Formula & Space group & Method & Remark & ΔE$_{f}$ [eV per atom] \\
\hline
LaMgNi$_{2}$P$_{2}$ & P$\bar{3}$m1, No. 164 & r²SCAN & - & -1.0 \\
AlAsNP & P222$_{1}$, No. 17 & HSE06 & doubtful: it includes the strain energy of another functional's geometry & 0.0 \\
As$_{3}$Be$_{2}$PPbSn & P1, No. 1 & r²SCAN & - & -0.2 \\
ordered Hg$_{0.25}$Mg$_{0.75}$S & R3m, No. 160 & PET-MAD-S 1.6+D3(BJ) (machine-learned potential) & - & -1.4 \\
Cu2ZrS3 & C2/m & SG4 & - & -0.9 \\
B$_{4}$Mo & P6$_{3}$/mmc, No. 194 & LDA & - & -0.3 \\
Al$_{3}$MoY$_{4}$ & I4/mmm, No. 139 & LDA & doubtful: it includes the strain energy of another functional's geometry & -0.2 \\
In$_{2}$SSi & I$\bar{4}$2d, No. 122 & r²SCAN & - & -0.3 \\